Calculated properties

reaction Al(CH3CH(CH2)CH3)3Cl* → Al(CH3CH(CH2)CH3)2Cl* + CH3CH(CH2)CH3* on Al/Cu-terminated η2-CuAl(001) (axes b < c < a) by rev-vdW-DF2 (remark: this method missed its lab check) → reaction barrier measured from the adsorbed reactant 0.73 eV
the reactant complex of the gas-phase abstraction Ir(MeCp)(chd) + F → Ir(cyclo[CH2CHCHCHCHCH])(MeCp) + HF, doublet; chd: 1,3-cyclohexadiene by ωB97X-D3(BJ) → entropy relative to the separated reactants at 298 K and 1 bar -107.8 J/(mol K), length of the extra iridium-fluorine bond connecting the two reaction partners 1.97 Å, MBO of the extra Ir–F bond between the two reactants 0.63, Hirshfeld charge of the first reactant fragment 0.31 e, sum of atomic spin populations over the first reactant 0.93
dangling bond on an In atom bonded to two As and one O, close to the interface of In-terminated InAs(001) with HfO₂, 0.2 Å into the InAs from interface 1, the upper cation-terminated (001) face of InAs against HfO2, Fermi level at the VBM of InAs, against H2 molecules by HISS (remark: one site in one model; not checked against measurements) → defect formation energy from the H-passivated site, charge state +1 -0.76 eV, defect formation energy from the H-passivated site, charge state 0 0.44 eV, defect formation energy from the H-passivated site, charge state -1 1.66 eV
Al at the Σ3 (112)[1-10] symmetric tilt grain boundary (coherent twin) in bcc W, substituting for W, 8.13 solute atoms per nm² by PBEsol + Landauer transport (remark: the same calculation in r2SCAN missed its lab check on pure metals' clean boundaries; may not be converged) → change in specific resistance relative to the clean grain boundary 0.643 fΩ m², resistance–area product (RA) 1.61 fΩ m², R̄ 59.7 %, ballistic Landauer conductance per unit area 0.3714 ×10¹⁵ S/m²
polar Pca2_1 ZrO₂(111) slab between the (0001) faces of two ruthenium electrodes shorted together, 6 cation planes thick, hcp Ru strained to fit the film, abrupt single-domain model, polarization counted from cubic fluorite, with 1/2 F added for each outermost cation at its top interface, polarized toward the top interface by LDA on r2SCAN+rVV10 geometries (remark: the same calculation in HSE06 missed its lab check; rough, as the potential in the film isn't linear; the film became distorted at an interface) → conduction-band offset from the electrode Fermi level (P away from the interface) 1.44 eV, Φn (P pointing toward the interface) 1.62 eV, hole SBH at the interface on the tail side of the polarization vector 2.42 eV, hole barrier height for polarization directed toward the interface 2.24 eV
gaseous SnHCl3, name: trichlorohydridotin by binary-encounter-Bethe (BEB) theory on G0W0 levels//ωB97X-D3(BJ) (remark: not checked against measurements) → energy of the electron-impact ionisation cross-section maximum 66 eV
Al₃Ta(s) formation via Ta(CH₃O)₅(g) + 9/2 Al(CH₃)₃(g) → Al₃Ta(s) + 3/2 Al(CH₃O)(CH₃)₂(g) + 7/2 CO(g) + 21/2 CH₄(g) by RPBE//rev-vdW-DF2 (remark: this method missed its lab check, putting depositions too far uphill) → electronic energy change of the reaction, ΔE -1.50 eV, ΔrG at 200 °C, pi = 1 bar for every gas -7.08 eV, ΔrG at 300 °C, pi = 1 bar for every gas -8.16 eV, ΔrG at 400 °C, pi = 1 bar for every gas -9.20 eV
aminated monoclinic HfO₂(001) (bridging NH₂: 3.8 nm⁻², bridging OH: 3.8 nm⁻²), O atom (bonded to H and C; donating an H bond to O) of intact adsorbed hexafluoroacetylacetone (enol), at a coverage of 0.95/nm² by r2SCAN ΔSCF on r2SCAN+rVV10 geometries (remark: its lab check passed, but had no case like this; the surface is metastable, as it has a lower form; at best metastable, as a reacted form is lower; a bond of the surface opens) → O 1s BE (vs. E_vac of the adsorbate-free surface, one-point calibration to experiment) 537.44 eV, O 1s binding energy shift relative to the substrate peak 2.73 eV, O 1s CLS in the initial-state approximation, relative to the substrate peak 1.12 eV, O 1s core-level shift from the substrate line (final-state part only) 1.61 eV
monoclinic ZrO2 (space group P21/c), S on O's site, charge -1, spin 1/2, on the O site with 3 Zr at a mean 2.09 Å, about C1 symmetry, nucleus: Zr with 7 O at 2.03 to 2.32 Å, 4.0 Å from the atom with the most spin by PBEsol on HSE06 geometries (remark: not checked against measurements; the sign means little, as η is near 1) → ⁹¹Zr quadrupole coupling constant CQ -27.5 MHz
the reaction Rh(acac)3(g) + SiHCl3(g) + 5/2 H2(g) → RhSi(s) + 3 CH3CCH(g) + 3 CH2CO(g) + 3 HCl(g) + 3 H2O(g), acac: acetylacetonate by rev-vdW-DF2 (remark: this method missed its lab check, putting depositions too far uphill) → electronic energy change of the reaction, ΔE 9.99 eV, ΔrG at 200 °C, pi = 1 bar for every gas 3.24 eV, ΔrG at 300 °C, pi = 1 bar for every gas 1.94 eV, ΔrG at 400 °C, pi = 1 bar for every gas 0.65 eV
rutile tin dioxide, Zn substituting for Sn paired with an O vacancy, charge +1, spin 1/2, about Cs symmetry, nucleus: Zn with 4 O at 1.93 to 2.07 Å, part of the defect, 2.3 Å from the atom with the most spin by hybrid DFT (HSE06) (remark: the isotropic part lacks core polarization) → ⁶⁷Zn isotropic hyperfine interaction A_iso -4.54 MHz, axial component (A∥ − A_iso)/2 of the ⁶⁷Zn hyperfine tensor 0.21 MHz
a-GaZnO (Ga:Zn = 5:1), O atom (bonded to 3 Ga; 3.44 Å from the defect) at interstitial H (charge -1; as a hydroxyl; nearest metals Ga at 2.4 Å, Zn at 2.5 Å, Zn at 2.5 Å, Ga at 2.6 Å and Ga at 2.7 Å) by DFT (r2SCAN) (remark: not checked against measurements; a learned potential made the glass; metals trap two of the electrons; includes a lasting rearrangement of the glass; without the cell's charged background, about 0.2 eV higher per unit of positive charge; with the core hole its sign may differ) → initial-state oxygen 1s core-electron binding energy minus its mean value in the film without defects 0.41 eV, initial-state O 1s core-level shift (CLS) from the same atom's binding energy in the pristine structure -0.34 eV
SiH₂Cl₂* → SiH₂Cl* + Cl* on Si-terminated CoSi₂(111) with 3.4 EtCp nm⁻² preadsorbed, periodic surface cell of 1.49 square nanometres by RPBE//rev-vdW-DF2 (remark: the layer rearranges into a lower form than its reference; the layer has a lower arrangement that the search missed; only an estimate, as no saddle converged) → Ea,rev (from separately adsorbed products) 1.43 eV
α-quartz silica (space group P3₂21), Zr substituting for Si paired with Zr substituting for Si, charge +1, spin 1/2, about C1 symmetry, nucleus: Si with 4 O at 1.60 to 1.62 Å, 3.26 Å from the atom with the most spin by hybrid DFT (HSE06) → ∫(ρ↑ − ρ↓) dV over the atom's Voronoi cell 0.000 electrons
MgO(111) surface carrying 13.1 bridging OH groups per nm², band of the bend of OH bonded to three Mg (mixed with the bend of OH bonded to Hf and three Mg; the 3rd highest in wavenumber of 4 such; 3 modes per cell) at the reacting site after the step O-H* + Hf(NMe2)4 → O-Hf(NMe2)3* + HNMe2, slab model with a cell area of 0.9 nm² by r2SCAN+rVV10 (remark: such values missed their lab check in r2SCAN+rVV10; the product may have lower forms) → harmonic vibrational frequency of the band's lowest mode 752 cm^-1, harmonic vibrational frequency of the band's highest mode 789 cm^-1, harmonic vibrational wavenumber for light polarised along the surface normal 782 cm^-1, harmonic frequency for in-plane polarization 774 cm^-1
amorphous gallium zinc oxide (1:1 Ga:Zn) with one O replaced by F, 3-fold O site, pre-defect bonds to Ga of 1.88/1.88/1.97 Å by DFT (r2SCAN) (remark: a learned potential made the glass; not checked against measurements; one site in one model) → Fermi level, counted upwards from the conduction band minimum, at which the ion takes two electrons and parts into a neutral O vacancy and a distant ion (charge +1) 0.26 eV
wurtzite zinc oxide (space group P6₃mc), Ce substituting for Zn, 1E20 defects/cc, defect charge +2, free-carrier scattering off by PBEsol (partly with r2SCAN force constants) + T-matrix and Boltzmann transport (remark: the same calculation in r2SCAN missed its lab check on dopants that give free carriers; the defect's scattering is probably a little low; the longest shear waves are probably too slow) → average inverse phonon lifetime due to defects at 0.5 THz 0.67 ns⁻¹, average inverse phonon lifetime due to defects at 1 THz 16 ns⁻¹
HfZrO4 (space group Pc), Si on Hf's site next to a vacancy of O, on the O site with 2 Hf + 1 Zr neighbours at a mean 2.11 Å, net spin 1 μB at charge +1 and 0 μB at charge 0, in a metastable form at charge +1 by HISS (remark: it has rearranged away from the named sites; one charge is never the lowest (negative U); the host also self-traps holes; such values missed their lab check) → Eem^vert (h⁺ capture, initial q = 0) 1.87 eV, vertical absorption energy for exciting a valence band electron to the defect at charge +1 5.03 eV
Zr(CH₃)* dissociation to Zr(CH₂)* + H* on the (110) face of Al-terminated D0₂₃ (ZrAl3-type) ZrAl₃ by rev-vdW-DF2 (remark: the barrier may be too low, as DFT didn't follow the whole path) → C-H bond length in the transition state (breaking bond) 1.64 Å, rigid-slab imaginary frequency at the first-order saddle point, given as a positive number 988 cm^-1, q_Bader(ads) at the TS -0.29 e, zero-point vibrational energy correction to the forward reaction barrier -0.11 eV
bare (101̄0) surface of AlN, ordered monolayer of the sulfonic acid C8H18O3S (R-SO3H → RSO3* + H*, R = octyl, H* on a surface anion), areal density 2.59 nm⁻², 2-molecule supercell by rev-vdW-DF2 (remark: this kind of calculation missed its lab check; such tilts were far too large) → mean polar angle of the tail axes w.r.t. the surface normal 60.5 degrees
CH3CH2I adsorbed on Ir(111) precovered with 7.8 CO per nm², 1.03 nm² cell by r2SCAN+rVV10//rev-vdW-DF2 (remark: the same calculation in rev-vdW-DF2 missed its lab check on clean surfaces; the layer rearranges into a higher form than its reference, and a lower one may exist) → adsorption energy (negative values indicate binding) -1.05 eV, change in adsorption energy relative to the clean surface (positive = weaker binding) 0.37 eV
Zn₇MgSe₈ (space group F4̄3m), La substituting for Zn, ordered alloy, Wyckoff position 4b, coordinated by 4 Se at an average distance of 2.47 Å by DD-RSH-CAM (remark: this method missed its lab check) → most positive stable charge 1 e, minimum stable charge state 0.00 e
ScF3(100) at its fivefold site, ligand transfer F* + TiCl4 → Cl* + TiFCl3, which hands Cl to a top Sc atom (originally bonded to 5 F; already with 1 Cl in place of as many F), 1.62 nm² cell by r2SCAN+rVV10 (remark: not checked against measurements) → reactant adsorption energy before reaction (negative means binding) -1.26 eV
the product complex of the gas-phase ligand exchange TaH3F2 + SiH4 → TaH4F + SiH3F, singlet by PBE0-D3(BJ)//ωB97X-D3(BJ) (remark: not checked against measurements) → H(298 K) − ΣH(free reactants, 298 K) 21.9 kJ/mol